Calculated properties

| Formula | Symmetry | System | Functional | Result |
|---|---|---|---|---|
| lithium gallium nitride Li3GaN2 | Ia-3 | -3% biaxial strain in the (110) plane, other dimensions held | PET-OMat-S (machine-learned potential) | energy relative to the unstrained cell 14.52 meV/atom; mean in-plane stress, positive in tension -8.822 GPa |
| cesium mercury indium chloride CsHgInCl6 | P312 | - | PET-OMat-S (machine-learned potential) | shear modulus (Hill average) 4.10 GPa; Young's modulus (Hill average) 11.18 GPa; elastic constant C11 25.71 GPa; elastic constant C12 16.01 GPa; elastic constant C13 8.87 GPa; elastic constant C33 13.52 GPa |